Compound & Symmetry & Functional & Result \\
\hline
Mn$_{2}$VSe$_{6}$ & C2/m & r²SCAN+rVV10 & avg. Bader vol. (Mn) 10.0 Å^3; avg. Bader vol. (V) 10.0 Å^3; avg. Bader vol. (Se) 27.1 Å^3 \\
ordered NbTe$_{0.5}$Se$_{1.5}$ & P3m1 & r²SCAN+rVV10 & avg. Bader vol. (Nb) 14.4 Å^3; avg. Bader vol. (Te) 31.6 Å^3; avg. Bader vol. (Se) 27.1 Å^3 \\
K2PuCl5 & Pnma & r²SCAN+U & avg. Bader vol. (K) 20.9 Å^3; avg. Bader vol. (Pu) 20.1 Å^3; avg. Bader vol. (Cl) 32.2 Å^3 \\
C$_{15}$H$_{17}$FN$_{2}$O$_{2}$ & P$\bar{1}$ & r²SCAN+rVV10 & avg. Bader vol. (C) 9.2 Å^3; avg. Bader vol. (H) 6.5 Å^3; avg. Bader vol. (O) 15.4 Å^3; avg. Bader vol. (N) 12.6 Å^3; avg. Bader vol. (F) 14.8 Å^3 \\
BaPt2In3 & C2/m & r2SCAN meta-GGA & avg. Bader vol. (Ba) 26.1 Å^3; avg. Bader vol. (Pt) 27.6 Å^3; avg. Bader vol. (In) 20.9 Å^3 \\
NiRhAl$_{2}$ & P4/mmm & r2SCAN meta-GGA & avg. Bader vol. (Ni) 17.4 Å^3; avg. Bader vol. (Rh) 21.7 Å^3; avg. Bader vol. (Al) 5.5 Å^3 \\
Rb$_{3}$LaHo$_{2}$Se$_{6}$ & C2/m & r²SCAN+rVV10 & avg. Bader vol. (Rb) 28.4 Å^3; avg. Bader vol. (La) 22.0 Å^3; avg. Bader vol. (Ho) 16.4 Å^3; avg. Bader vol. (Se) 38.7 Å^3 \\
ordered BaSe$_{0.5}$S$_{0.5}$ & Pmmn & r²SCAN+rVV10 & avg. Bader vol. (Ba) 28.2 Å^3; avg. Bader vol. (Se) 42.6 Å^3; avg. Bader vol. (S) 38.5 Å^3 \\
RbPdAuCl₆ & Cm, #8 & r²SCAN+rVV10 & avg. Bader vol. (Rb) 26.1 Å^3; avg. Bader vol. (Pd) 21.7 Å^3; avg. Bader vol. (Au) 23.1 Å^3; avg. Bader vol. (Cl) 28.7 Å^3 \\
K$_{5}$AgI$_{4}$ & I4/mmm & r²SCAN+rVV10 & avg. Bader vol. (K) 23.3 Å^3; avg. Bader vol. (Ag) 58.3 Å^3; avg. Bader vol. (I) 62.7 Å^3 \\
LiRhTiO$_{4}$ & Imma & r2SCAN meta-GGA & avg. Bader vol. (Li) 3.2 Å^3; avg. Bader vol. (Rh) 12.0 Å^3; avg. Bader vol. (Ti) 6.8 Å^3; avg. Bader vol. (O) 13.0 Å^3 \\
BiSnBS$_{4}$ & P2$_{1}$ & r²SCAN+rVV10 & avg. Bader vol. (Bi) 24.4 Å^3; avg. Bader vol. (Sn) 24.5 Å^3; avg. Bader vol. (B) 3.9 Å^3; avg. Bader vol. (S) 27.5 Å^3 \\